First-principles data

Calculations on the reaction SiH4* + F* → SiH3* + HF* on Mo(110) precovered with 7.1 F per nm² (1.12 nm² cell) with r²SCAN+rVV10//rev-vdW-DF2 (remark: the same calculation in rev-vdW-DF2 missed its lab check on clean surfaces' barriers; the layer rearranges into a higher form than its reference, and a lower one may exist; an adsorbed state may be short-lived; it may split as it lands; only an estimate, as no saddle converged) yield a ΔE‡ from the separately adsorbed reactants of 1.64 eV.

With r²SCAN+rVV10//rev-vdW-DF2, we obtain for the elementary step CH3C(C)C(C)CHCHCC* + O* → CH2C(C)C(C)CHCHCC* + OH* on Ru(0001) (remark: the same calculation in rev-vdW-DF2 missed its lab check) a ΔE‡ from the separately adsorbed reactants of 1.35 eV.